First-principles data

## BaMg2S3 (P-3m1)
GGA-PBEsol results
Debye temperature from elastic wave velocities: 364.1 K

## LaPtP (P-6m2)
GGA-PBEsol results
Debye temperature from elastic wave velocities: 270.8 K

## CrRh (P4/mmm)
HSE12 results
Debye temperature from elastic wave velocities: 593.7 K

## Ir3Zn (P4/mmm)
GGA-PBEsol results
Debye temperature from elastic wave velocities: 375.9 K

## GeNbSi5Ti2 (C2)
GGA-PBEsol results
Debye temperature from elastic wave velocities: 686.5 K

## La2Zn3Cd (P-6m2)
PET-OMat-S (machine-learned potential) results
Debye temperature from elastic wave velocities: 197.4 K

## GaO6PSr2 (Fm-3m)
GGA-PBEsol results
Debye temperature from elastic wave velocities: 684.4 K

## Al3P3S3Tl2 (Pm)
GGA-PBEsol results
Debye temperature from elastic wave velocities: 245.9 K